DFT results

Calculations on CaMn₂O₈ (calcium manganese oxide) (space group P3̄m1) with optB88-vdW yield an effective mass of electrons of 1.70 m0. Calculations on AgCa₂GaSe₄ (silver calcium gallium selenide) (space group I4̄2m) with HSE06 yield an effective mass of electrons of 0.22 m0. With TASK, we obtain for SrCaAuP (strontium calcium gold phosphide) (space group F4̄3m) an effective mass of electrons of 0.20 m0. With PBEsol, we obtain for Cs₂TeBr₃Cl₃ (space group Cm) (remark: doubtful: it relaxed to a cell whose proportions differ from the given one's by over 8%) an effective mass of electrons of 0.49 m0. Calculations on In2Ga2S3Se (space group R3m) with r2SCAN+D3(BJ)+SOC yield an effective mass of electrons of 0.18 m0. Calculations on SrCaNI (space group R3m) with HLE17 yield an effective mass of electrons of 0.68 m0. Calculations on BiSbO₄ (space group I4₁/a) with AM05 yield an effective mass of electrons of 0.70 m0. Calculations on Li3CuCl4 (space group I-42m) with mBEEF yield an effective mass of electrons of 0.51 m0. With AK13, we obtain for Ag₃SF (space group R3) an effective mass of electrons of 0.38 m0. Calculations on MgCdZnTe₃ (magnesium cadmium zinc telluride) (space group R3m) with LMBJ yield an effective mass of electrons of 0.19 m0. Calculations on Ge₂NiF₆ (space group P3̄) with rVV10+SOC yield an effective mass of electrons of 2.27 m0. With r²SCAN, we obtain for RbKS (space group P4/nmm) an effective mass of electrons of 0.33 m0. Calculations on TiSn2S6 (space group C2/m) with HSE06+D3(BJ) (remark: doubtful) yield an effective mass of electrons of 0.75 m0. With MS0, we obtain for ordered In₀.₅Al₀.₂₅Ga₀.₂₅Te (space group Cm) an effective mass of electrons of 0.38 m0. Calculations on LiMgGaO₃ (lithium magnesium gallium oxide) (space group Imm2) with r²SCAN yield an effective mass of electrons of 0.36 m0. Calculations on BiNO₂F₆ (space group Cmmm) with r2SCAN-L yield an effective mass of electrons of 1.11 m0.